orthorhombic SnPtS4 [Imma], [100], [010] shear strain component = +4.5%
functional: DFT-PBEsol
⟨dNN⟩: 2.408 angstrom
smallest first-neighbour distance of tin: 2.552 angstrom
longest center-to-vertex distance in the Sn coordination polyhedron: 2.592 angstrom

trigonal Ce2YLuO6 [P3m1]
functional: DFT-PBEsol
volume: 13.8 A^3/atom

monoclinic BaCaSi4 [P2/m]
functional: DFT (LDA)
N(E) within ~0.2 eV of EF: 0.229 states/eV per atom

TiSiO4 [I41md], -0.75% biaxial strain in the (100) plane
functional: GLLB-SC
theoretical electronic band gap: 3.77 eV

Ru4N3 [I4/mmm], on the lattice of Nb4N3
functional: DFT-PBEsol
⟨dNN⟩: 2.162 angstrom
average distance from the Ru site to its first coordination shell: 2.203 angstrom

trigonal Mo2S3Se [P3m1], under uniaxial strain of +3% in the [1-100] direction
functional: MACE-MPA-0+D3(BJ) (machine-learned potential)
elastic strain energy: 12.45 meV atom⁻¹
axial stress under uniaxial loading (tensile positive): 7.063 GPa

tetragonal HfSi5N8 [I-4]
functional: DFT (LDA)
lowest optical-branch frequency at the BZ center (negative for an imaginary mode): 50.23 cm⁻¹
mean clamped-ion dielectric constant: 5.273
long-wavelength refractive index n∞ averaged over polarisation directions: 2.296
optical anisotropy Δn (ne − no): 0.026

Co3NiSi8 [R-3m], -2% biaxial strain in the (0001) plane
functional: DFT-PBEsol
strain component in the direction normal to (0001): 1.613 %

monoclinic PdNi3GeSi3 [Pm]
functional: r2SCAN+rVV10
volume: 12.9 A^3/atom

monoclinic GeSi4C5 [Cm], under uniaxial strain of +3% in the [010] direction
functional: HSE06@PBE
theoretical electronic band gap: 2.10 eV

Pb2SSe [Fd-3m]
functional: MACE-MPA-0 (machine-learned potential)
volume: 28.7 A^3/atom

monoclinic GeSiO4 [Cc], same cell size and shape as SnSiO4
functional: DFT-PBEsol
effective mass of electrons: 0.53 m_0

cubic diamond (carbon)
functional: DFT-PBE
remark: without LO-TO splitting
ω_max(Γ): 1293 cm⁻¹
measured: highest zone-centre phonon = 1332.3 cm⁻¹ (diamond, Raman)

trigonal TaMoSe3Te [P3m1]
functional: PBE+D3(BJ)
volume: 21.5 A^3/atom

hexagonal TiReSe4 [P-6m2]
functional: PBE+D3(BJ)
volume: 20.2 A^3/atom

orthorhombic rubidium hydroxide (RbOH) [Cmcm], [010], [001] shear strain component = +1.5%
functional: DFT-r2SCAN
effective mass of electrons: 0.45 m_0